{"formula": "CsNpVO6", "sg": "No. 74", "xc": "r²SCAN", "shortest V–O bond length [Å]": 1.82, "shortest Np–O bond length [Å]": 2.03, "shortest Cs–O bond length [Å]": 3.20}
{"formula": "AgCo(SeO3)2", "sg": "No. 33", "xc": "r2SCAN+U", "shortest Se–O bond length [Å]": 1.70, "shortest Co–O bond length [Å]": 1.90, "shortest Ag–O bond length [Å]": 2.39}
{"formula": "Mg5In4", "sg": "No. 139", "xc": "r²SCAN", "NN In–In separation [Å]": 3.17, "shortest Mg–In bond length [Å]": 3.18}
{"formula": "Hf2Ni6Ge", "sg": "No. 164", "xc": "r²SCAN", "shortest Ni–Ge bond length [Å]": 2.33, "shortest Hf–Ni bond length [Å]": 2.67}